First-principles data

Fe₂TeSO₈F₂ (C2, No. 5) by PBE (remark: not the ground state; doubtful: it includes the strain energy of another functional's geometry) => FeTeO₄F–FeSO₄F mixing energy (C2/c endmembers as reference) 14.15 meV atom⁻¹